Computed values

Crystal  Space group  System  Theory  Remark  Result
Co(0001) with an adatom  -  reaction Co(Me2amd)* + H(Me2amd)(g) → Co(Me2amd)2* + 0.5 H2(g) (Me2amd = N,N'-dimethylacetamidinate) at the added Co atom (originally bonded to 3 Co), 1.31 nm² cell  r2SCAN+rVV10  not checked against measurements; a state may be metastable  reaction energy of ligand uptake -1.82 eV
monoclinic tungsten trioxide  P21/c  interstitial Al atom  r2SCAN with HSE06 band edges  a lower state may be missing; a further charge may be stable  highest stable charge q 3 e; lowest stable charge state 0.00 e
reaction PtCl2(CO)2(g) + SiH4(g) → Pt(SiH3)Cl(CO)2(g) + HCl(g)  -  -  ωB97M-V//ωB97X-D3(BJ)  not checked against measurements  enthalpy change from reactants to products at 298 K -28.4 kJ mol⁻¹; molar Gibbs energy change on reaction at 100 °C and a pressure of 1 bar -33.8 kJ mol⁻¹; molar Gibbs energy change on reaction at 200 °C and a pressure of 1 bar -35.2 kJ mol⁻¹; molar Gibbs energy change on reaction at 300 °C and a pressure of 1 bar -36.7 kJ mol⁻¹; molar Gibbs energy change on reaction at 400 °C and a pressure of 1 bar -38.3 kJ mol⁻¹
CH3-terminated amorphous SiO2 (4.1 Si-CH3 nm⁻²)  -  F atom (bonded to Hf; F-Hf 1.90 Å; one of 2 alike) of intact adsorbed HfF4, coverage 0.69 per nm²  PBEsol ΔSCF on r2SCAN+rVV10 geometries  its lab check passed, but had no case like this; one small patch, and a learned potential made the glass  binding energy E_b of the fluorine 1s level with respect to the vacuum level of the surface without adsorbates (calibrated to one measured line) 689.81 eV
vapor-phase ReO3(OH) splitting into neutral ReO3 and OH fragments  -  -  ωB97M-V//ωB97X-D3(BJ)  not checked against measurements  D_0 4.50 eV
amorphous In-Ga-Zn oxide (In:Ga:Zn = 2:1:1)  -  hydroxyl's O at interstitial H (charge +1)  LAK on r2SCAN geometries  such values missed their lab check; a learned potential made the glass; some sites aren't minima in HSE06; some sites include a lasting rearrangement of the glass  unsigned ¹⁷O QCC (C_Q), avg. of 27 sites 5.35 MHz; smallest magnitude of C_Q = e²qQ/h for ¹⁷O among 27 sites 3.23 MHz; 27-site maximum of the magnitude of C_Q = eQV_zz/h for O-17 7.32 MHz; 1σ dispersion in the magnitude of C_Q (e²qQ/h) for ¹⁷O over 27 sites 1.03 MHz; mean abs(C_Q) of ¹⁷O bonded to 2 In and 1 Zn (6 sites) 5.32 MHz; size of the quadrupole coupling C_Q of ¹⁷O (mean over the 7 sites where it's bonded to 3 In) 6.06 MHz
glassy In2O3  -  O atom (neighbours In at 2.09 Å (which has 5 O), In at 2.12 Å (5 O), In at 2.21 Å (6 O)), defect-free, quenched sample 3, 1 eV broadening, energy scale calibrated to ZnO's measured peak  r2SCAN with half a core hole  not checked against measurements; a learned potential made the glass  O K-edge σ_abs at peak 1 of 2 0.97 Mb; X-ray absorption cross-section σ at the 2nd of 2 O K-edge peaks 0.99 Mb
amorphous multicomponent oxide with In, Ga and Zn cations in a mole ratio of 4:2:3  -  metal atom (of those within 4 Å) whose 1s level changes most at an O vacancy (charge +2)  LAK ΔSCF on r2SCAN geometries  not checked against measurements; a learned potential made the glass; without the cell's charged background, about 0.2 eV higher per unit of positive charge; some sites aren't minima in HSE06; some sites include a lasting rearrangement of the glass  Zn 2p core-level shift (CLS) averaged over 11 Zn sites and referenced to the mean Zn binding energy in the defect-free film 0.49 eV; minimum Zn 2p core-level shift (CLS) across 11 Zn sites, referenced to the mean Zn binding energy in the defect-free film -0.23 eV; Zn 2p chemical shift with respect to the average Zn 2p binding energy in the defect-free film, highest of 11 sites where that atom is zinc 1.15 eV; Zn 2p XPS binding-energy shift from the element's average in the defect-free film (mean over the 3 sites 3-fold coordinated by O) 0.60 eV; Zn 2p XPS binding-energy shift from the element's average in the defect-free film (mean over the 8 sites 4-fold coordinated by O) 0.44 eV
Si(100)-(2×1):H with one H on each dimer atom  -  etch step (*Si)SiI3 + I(g) → *Si• + SiI4(g) (I• breaking the last Si-Si back bond; once the site has reacted with 2 HI), 1.18 nm² cell  HSE06-D3(BJ)//r2SCAN+rVV10 with a ωB97M-V cluster correction  not checked against measurements; other bonds change too; without the halogen atom's spin-orbit coupling  E_rxn, isolated reactants to isolated products -0.46 eV
amorphous InGaO_x (In/Ga = 1/2)  -  In atom (bonded to 5 O and 1 H; to 6 O without the defect; 2.08 Å from the defect) at an O vacancy holding two H (charge +2; as one H on metal and a hydroxyl; the missing O was bonded to 1 In and 2 Ga; nearest metals Ga at 1.8 Å, In at 2.1 Å, Ga at 2.2 Å, In at 3.3 Å and Ga at 3.6 Å)  r²SCAN  not checked against measurements; a learned potential made the glass; the structure isn't a minimum in HSE06; without the cell's charged background, about 0.2 eV higher per unit of positive charge; with the core hole its sign may differ  In 1s binding energy shift in the initial-state approximation, relative to the In mean in the pristine film 0.06 eV; initial-state ΔBE(In 1s) vs. the same atom without the defect 0.35 eV
tetragonal ordered Ge0.25Si0.75  P-4m2  F incorporated on the Ge sublattice, an ordered alloy  DD-RSH-CAM  this method missed its lab check  highest stable charge q 1 e; lowest stable charge state -1 e
electron-induced dipolar dissociation of gaseous NbO2F into O⁻ and NbOF⁺  -  -  ωB97M-V//ωB97X-D3(BJ)  not checked against measurements; unsure, as CCSD(T) disagrees  thermochemical onset at 0 K 13.13 eV
H⁻ + RuH2⁺ (rearranged) ion-pair channel of gas-phase RuH3 under electron impact  -  -  ωB97M-V//ωB97X-D3(BJ)  not checked against measurements  thermochemical onset at 0 K 9.06 eV
aqueous H2O2 oxidation of the Si-Ge bond in a Si(OSiH3)3-GeH3 cluster representing SiGe with a native oxide layer  -  3 further explicit waters, etchant at 1 mol/L, an alternative to the lowest path found, multistep oxidation  ωB97M-V/C-PCM//B3LYP-D4  this method missed its lab check; a structure keeps a stray imaginary mode; ωB97M-V's barriers for Ge and SiGe are far above those from measured etch rates  Gibbs free energy barrier at 25 °C (largest rise from the reactants or any preceding minimum) 114.9 kJ mol⁻¹
Al(CH3) overlayer on W(110)  -  1.14 nm² cell  optB88-vdW//rev-vdW-DF2  not checked against measurements; lies above a mixture of thinner and denser layers in rev-vdW-DF2  mean reaction energy per adsorbate for forming the adlayer from Al(s), CH4(g) and H2(g), at 3.5 nm⁻² -1.03 eV
H/Ru(0001) (1 ML, fcc hollow)  -  O atom (in CH3O; bonded to C, and to 3 Ru of the surface) of reacted HCHO (turned into CH3O (with H from the slab, on Ru)), coverage 0.99 per nm²  RPBE ΔSCF on r2SCAN+rVV10 geometries  other products may be lower  binding energy E_b of the oxygen 1s level with respect to the Fermi energy after calibration to one experimental line 531.43 eV
orthorhombic iridium monosilicide  Pnma  randomly distributed Ir vacancies, 6.0 per 100 lattice sites, or 12% of the Ir sites  PBEsol  -  density of states at the Fermi level 0.30 states/(eV atom)
CH3Cl adsorbed on Cu(111)  -  -  rev-vdW-DF2  this method missed its lab check  adsorption energy ΔE_ads (exothermic negative) -0.32 eV; E_form (ref. CH4(g), HCl(g), H2(g)) 0.52 eV
amorphous Al2O3 with 7.2 OH per nm²  -  reaction O-H* + Mo(MeCp)(CO)2(NO) → O-Mo(CO)2(NO)* + MeCpH (Mo(MeCp)(CO)2(NO) = dicarbonyl(methylcyclopentadienyl)(nitrosyl)molybdenum) at a full inhibitor layer of acetic acid (bound by AcOH + OH* → C2H3O2* + H2O; 5.4 per nm²), 1.11 nm² cell, gas at 10 Pa  transition-state theory on ωB97M-V//r2SCAN+rVV10  not checked against measurements; one patch of a glass that a learned potential made; the reference layer relaxed to a lower form; the slab has a lower form; with estimated vibrations  log10(net TOF / s⁻¹) at 150 °C, without competing reactions -34.4; log10(net TOF / s⁻¹) at 250 °C, without competing reactions -28.3; log10(net TOF / s⁻¹) at 350 °C, without competing reactions -24.1
substrate-free HfO2 film with a thickness of 8 cation layers, cut parallel to the (101) plane of the polar Pca21 crystal  -  polar axis c, with 1 × (O replaced by NH) on each face per 36 Å² cell  HSE06 on r2SCAN+rVV10 geometries  not checked against measurements; it may have no barrier to the lower form; sensitive to the arrangement of H; only metastable; the k-mesh can miss a band edge  ionization energy (IE) of the surface toward which the polarization points 4.94 eV; ionisation energy at the polarisation's negative face 6.89 eV; electron affinity of the positive polar surface 1.44 eV; EA of the negatively polarized surface 3.39 eV; theoretical band-gap energy (counting any surface states) 3.5 eV
[Cu(C3H3O4)(H2O)2](aq)  -  T-shaped, singlet, ligand bound by 1 carboxyl O, protonated at carboxyl O; ligand, in any protonation state: malonate  B3LYP-D4/C-PCM with 12 explicit outer waters  -  mean coordination bond length ⟨Cu–O(carboxyl)⟩ 1.982 angstrom; mean Cu–O(H2O) bond length 2.089 angstrom; number of hydrogen bonds donated to outer-sphere water molecules 3; number of hydrogen bonds accepted from outer-sphere water molecules 5
hydrolytic scission of the Si–N linkage of Si(NH2)2F-NHSiH3, a molecular model of silicon nitride, facilitated by 1,2-diaminoethane in aqueous medium  -  3 further explicit waters, etchant at 1 mol/L, a second alternative to the lowest path found, associative path  ωB97M-V/C-PCM//B3LYP-D4  this method missed its lab check; ωB97M-V's Si-N barriers are far below those from measured etch rates  Gibbs free energy barrier at 25 °C (largest rise from the reactants or any preceding minimum) 68.5 kJ mol⁻¹
gaseous IrClBr3⁺  -  singlet, cation of: tribromochloroiridium  ωB97X-D3(BJ)  -  net Hirshfeld charge on the Ir atom 0.39 e; net Hirshfeld charge on the Cl atom 0.10 e; Hirshfeld charge on each Br atom 0.17 e
F impurity at the Σ9 (114)[1-10] symmetric tilt grain boundary in face-centered cubic Rh  -  substituting on the most open Rh site, one solute atom per 1.23 nm²  r²SCAN  this method missed its lab check  impurity segregation energy with respect to the substitutional position in bulk Rh (negative = attractive) -0.72 eV